Calculated properties

## β-Si3N4, C-O pair (C_Si–O_N), charge -2, spin 1/2, on the N site with 3 Si at a mean 1.74 Å, about C1 symmetry, nucleus: Si with 1 O at 1.64 Å, 3 N at 1.75 to 2.08 Å and 1 C at 1.95 Å, 1.95 Å from the atom with the most spin
r²SCAN on HSE06 geometries results
remark: the isotropic part lacks core polarization
²⁹Si isotropic hyperfine coupling constant: 41.4 MHz
axial component b of the ²⁹Si hyperfine tensor (A∥ = a + 2b): 1.98 MHz

## Si-I, Al-C pair (Al_Si–C_i), charge 0, spin 1/2, about C2v symmetry, nucleus: Si with 4 Si at 2.34 to 2.36 Å, 5.26 Å from the atom with the most spin, mean of 4 alike
r²SCAN on HSE06 geometries results
remark: the isotropic part lacks core polarization
²⁹Si isotropic hyperfine coupling constant: -12.8 MHz
axial component b of the ²⁹Si hyperfine tensor (A∥ = a + 2b): -1.48 MHz

## 4H-SiC, Zn substituting for Si (Zn_Si), 4H polytype, charge +1, spin 3/2, on the hexagonal site of Si, about C3v symmetry, nucleus: Si with 4 C at 1.87 to 1.88 Å, 1.87 Å from the atom with the most spin, mean of 3 alike
r²SCAN on HSE06 geometries results
remark: the isotropic part lacks core polarization
²⁹Si isotropic hyperfine coupling constant: 6.36 MHz
axial component b of the ²⁹Si hyperfine tensor (A∥ = a + 2b): -0.40 MHz